First-principles data

Within DFT (r2SCAN), a (11-20)-oriented surface of C2Cr4PZn (space group P-6m2) (d_slab = 5.7 Å) (remark: doubtful) is found to have a near-Fermi-level density of states (DOS, window half-width ≈ 0.2 eV) of 0.649 states/eV per atom, a spin polarization ratio near the Fermi energy of 21.98 % and a largest atomic spin magnetic moment of 2.940 μB.
Co3Ti4 (space group R-3) was studied in DFT (r2SCAN), where its near-Fermi-level density of states (DOS, window half-width ≈ 0.4 eV) equals 0.793 states/eV per atom, its spin polarization ratio near the Fermi energy equals 36.66 % and its largest atomic spin magnetic moment equals 1.329 μB.
Within PBEsol+DMFT, Fe2MnNi4Pt (space group Amm2) is found to have a calculated E_gap of 0.00 eV.
Cl6MgRbRh (space group P312) was studied in hybrid DFT (HSE06), where its cell volume per atom equals 28.6 Å³ per atom.